formula	symmetry	case	functional	relative coherence contribution to the lattice thermal conductivity at 193 K (BTE, r2SCAN, one element's mass changed) [%]	four-phonon contribution to the total scattering rate of heat-carrying phonons at 193 K with one element's mass modified (BTE, r2SCAN) [%]	phonon MFP at 50% κ_L accumulation at 193 K from the r2SCAN BTE with the atomic mass of one element modified [nm]	a-axis lattice thermal conductivity κ_lat at 193 K with mass substitution on one element (r2SCAN, phonon BTE) [W m-1 K-1]	b-axis lattice thermal conductivity at 193 K (BTE, r2SCAN) with the atomic mass of one element changed [W m-1 K-1]	lattice thermal conductivity along the c axis at 193 K (BTE, r2SCAN, one element's mass modified) [W m-1 K-1]
B4 Mo1 Y1	Pbam	temperature: 193, mass of: B, mass: 92.0	Boltzmann equation in r2SCAN, with B's mass set to 92	0.89	0.80	116.6	24.52	20.43	22.83